## Sr₂SeS₅ in P1, No. 1
GGA-PBEsol results
average volume per atom: 24.3 Å³ per atom

## AgCuSn in P-6m2
HSE results
average volume per atom: 18.6 Å³ per atom